First-principles data

According to r2SCAN+rVV10, a (100)-oriented Bi3Ni surface (Pnma) (ISPIN = 1) has a work function of 3.74 eV. According to GGA-PBE, the (0001) surface of KZrS2 (R-3m) has a work function of 2.16 eV. According to r²SCAN, a (001)-oriented AgPPt5 surface (P4/mmm) has a work function of 5.49 eV. At the GGA-PBE level, a (110)-oriented BeNi2 surface (I4/mmm) (ISPIN = 1) shows a work function of 4.99 eV. According to r²SCAN, a (130)-oriented GaMg surface (I41/a) has a work function of 3.86 eV. At the r2SCAN+rVV10 level, a (110)-oriented CrMn surface (Pm-3m) shows a work function of 4.73 eV. At the GGA-PBE level, a (10-12)-oriented AlB2-type BaGa2 surface (P6/mmm) shows a work function of 2.52 eV. At the r2SCAN+rVV10 level, a (110)-oriented Bi3La2Th surface (I4/mmm) shows a work function of 3.34 eV.